Computed values

1. Zn5Se2Te3 (space group I-4m2): HSE06 hybrid DFT volume 27 Å³ per atom
2. Zr2NbC2N (space group No. 164): r2SCAN meta-GGA bulk resistivity at room temperature 25 micro-ohm cm
3. PbNbP2O8 (space group No. 12): SevenNet-0 (machine-learned potential) volume 15 Å³ per atom
4. PdTeIBr (space group No. 11): rVV10 Hill shear modulus 8.09 GPa, Hill-averaged Young's modulus 22.22 GPa, largest normal-mode wavenumber at the simulation cell's Brillouin-zone center 196.3 cm^-1, Poisson's ratio (Voigt–Reuss–Hill average) 0.373